At the binary-encounter-Bethe (BEB) theory on G0W0 levels//ωB97X-D3(BJ) level, gaseous SiH2F(NsBu2) (name: (di-sec-butylamino)fluorosilane) (remark: not checked against measurements) shows a total electron-impact ionization cross section at 10 eV of 0.171 Å², a total electron-impact ionization cross section at 12 eV of 0.545 Å², a total electron-impact ionization cross section at 15 eV of 3.13 Å², a total electron-impact ionization cross section at 20 eV of 9.69 Å², a total electron-impact ionization cross section at 30 eV of 19.7 Å² and a total electron-impact ionization cross section at 50 eV of 27.9 Å².